HSE gives hydrogen at an interstitial site (H_{i}) in non-crystalline HfO2 (mean over sites) (remark: this method missed its lab check; a learned potential made the glass; only 1 of 11 sites gave a value) a vertical level position in the gap measured from E_V, charge change 0 to +1 of 3.47 eV and a vertical charge transition level below the CBM, charge 0 to +1 of 2.29 eV.
HSE predicts that oxygen-site carbon (CO) in non-crystalline SiO2 (mean over sites) (remark: this method missed its lab check; a learned potential made the glass; HSE06 spreads holes too much in silica) has a vertical level position in the gap measured from E_V, charge change 0 to -1 of 6.45 eV, a vertical charge transition level below the CBM, charge 0 to -1 of 1.04 eV, a vertical level position in the gap measured from E_V, charge change -1 to 0 of 3.20 eV, a vertical charge transition level below the CBM, charge -1 to 0 of 4.30 eV, a vertical level position in the gap measured from E_V, charge change -2 to -1 of 5.35 eV and a vertical charge transition level below the CBM, charge -2 to -1 of 2.14 eV.
HSE predicts that boron at an interstitial site (B_{i}) in non-crystalline SiN1.333 (mean over sites) (remark: this method missed its lab check in oxides; a learned potential made the glass; often inside a band) has a vertical level position in the gap measured from E_V, charge change +2 to +3 of -0.67 eV and a vertical charge transition level below the CBM, charge +2 to +3 of 4.84 eV.
HSE predicts that titanium at an interstitial site (Ti_{i}) in non-crystalline La2O3 (mean over sites) (remark: this method missed its lab check; a learned potential made the glass; only 1 of 5 sites gave a value) has a vertical level position in the gap measured from E_V, charge change +4 to +3 of 4.52 eV, a vertical charge transition level below the CBM, charge +4 to +3 of 0.30 eV, a vertical level position in the gap measured from E_V, charge change 0 to +1 of 3.58 eV and a vertical charge transition level below the CBM, charge 0 to +1 of 1.35 eV.
HSE predicts that oxygen-site hydrogen (HO) in non-crystalline Si4N2O5 (mean over sites) (remark: this method missed its lab check in oxides; a learned potential made the glass; HSE06 spreads holes too much in silica) has a vertical level position in the gap measured from E_V, charge change 0 to +1 of 0.57 eV, a vertical charge transition level below the CBM, charge 0 to +1 of 4.88 eV, a vertical level position in the gap measured from E_V, charge change 0 to -1 of 5.10 eV and a vertical charge transition level below the CBM, charge 0 to -1 of 0.35 eV.
HSE predicts that an indium-site vacancy (VIn) in non-crystalline InGaZnO4 (mean over sites) (remark: this method missed its lab check; a learned potential made the glass; only 2 of 6 sites gave a value) has a vertical level position in the gap measured from E_V, charge change -3 to -2 of 0.74 eV and a vertical charge transition level below the CBM, charge -3 to -2 of 1.96 eV.
HSE predicts that gallium-site gadolinium (GdGa) in non-crystalline Ga2O3 (mean over sites) (remark: this method missed its lab check; a learned potential made the glass) has a vertical level position in the gap measured from E_V, charge change +1 to 0 of 2.57 eV and a vertical charge transition level below the CBM, charge +1 to 0 of 1.15 eV.
HSE gives zirconium-site sulfur (SZr) in non-crystalline ZrO2 (mean over sites) (remark: this method missed its lab check; a learned potential made the glass; often inside a band) a vertical level position in the gap measured from E_V, charge change +1 to +2 of 0.02 eV and a vertical charge transition level below the CBM, charge +1 to +2 of 5.19 eV.